DFT results

r²SCAN+rVV10 gives a substrate-free Hf0.5Zr0.5O2 film with a thickness of 3 cation layers, cut parallel to the (100) plane of the polar Pca21 crystal (P_s along c, interleaved Hf and Zr atomic layers, nothing adsorbed) (remark: the same calculation in HSE06 missed its lab check; it may have no barrier to the lower form; only metastable; the k-mesh can miss a band edge) a bulk-based ionization potential (IP) of the positive polar face of 7.68 eV and an ionisation energy I from bulk E_v at the surface with negative bound charge of 7.81 eV.